DFT results

[r2SCAN] amorphous InGaZnO4 (cooled at 3 K/ps), O atom (bonded to 1 Ga and 3 Zn; 3.00 Å from the defect) at an O vacancy (charge +2; the missing O was bonded to 2 Ga and 1 Zn; nearest metals Ga at 1.9 Å, Ga at 2.0 Å, Zn at 2.7 Å, Zn at 2.8 Å and Zn at 3.2 Å) (remark: not checked against measurements; a learned potential made the glass; without the cell's charged background, about 0.2 eV higher per unit of positive charge; with the core hole its sign may differ): O 1s BE shift (initial state only) vs. mean O BE of the defect-free film = 0.27 eV, O 1s binding energy shift in the initial-state approximation, relative to the same atom without the defect = -0.03 eV